Computed values

Crystal & Symmetry & System & Theory & Remark & Top optical phonon [cm⁻¹] \\
\hline
ordered Mg$_{0.5}$Zn$_{0.5}$LaSn & Immm, #71 & - & DFT (PBEsol) & without LO-TO splitting & 245 \\
CoLu$_{4}$O$_{12}$Sc$_{2}$ & P1, #1 & - & MACE-MPA-0 (machine-learned potential) & without LO-TO splitting & 586 \\
ClCuLaO$_{7}$V$_{2}$ & P4/mmm, #123 & - & SevenNet-l3i5 (machine-learned potential) & without LO-TO splitting & 940 \\
ordered CdPbSe$_{0.5}$Te$_{1.5}$ & Fmm2, #42 & - & PET-OMAD-S (machine-learned potential) & without LO-TO splitting & 168 \\
F$_{2}$Hf$_{2}$NbO$_{8}$V & Cm, #8 & - & PET-OMAD-S (machine-learned potential) & without LO-TO splitting & 987 \\
GdLa$_{6}$Se$_{8}$ & Fm$\bar{3}$m, #225 & - & r2SCAN meta-GGA & without LO-TO splitting & 181 \\
CRuTi$_{2}$ & P6$_{3}$/mmc, #194 & - & r2SCAN meta-GGA & without LO-TO splitting & 599 \\
Au$_{2}$PbSb & P4/mmm, #123 & - & SevenNet-l3i5 (machine-learned potential) & without LO-TO splitting & 97 \\
CsLaO$_{6}$Sn$_{2}$ & P4/mmm, #123 & - & SevenNet-0 (machine-learned potential) & without LO-TO splitting & 607 \\
Au$_{3}$Ga$_{4}$Sr$_{2}$Zn & P$\bar{4}$m2, #115 & - & r2SCAN meta-GGA & without LO-TO splitting & 181 \\
AlGa$_{6}$N$_{2}$P$_{5}$ & Cm, #8 & - & PET-OMat-S (machine-learned potential) & without LO-TO splitting & 634 \\
Se$_{7}$Sn$_{5}$ & C2/m, #12 & - & PET-OMat-S (machine-learned potential) & without LO-TO splitting & 180 \\
CoFeNi$_{6}$ & P4/mmm, #123 & - & DFT-LDA & without LO-TO splitting & 298 \\
Co2Pd2Ni & I4mm & - & PET-OMat-S (machine-learned potential) & without LO-TO splitting & 245 \\
C$_{28}$H$_{20}$F$_{4}$N$_{6}$ & P2$_{1}$/m, #11 & at 3 GPa & PET-OMAD-S+D3(BJ) (machine-learned potential) & without LO-TO splitting & 3290 \\
B$_{4}$SrV & P6/mmm, #191 & - & MACE-MPA-0 (machine-learned potential) & without LO-TO splitting & 718 \\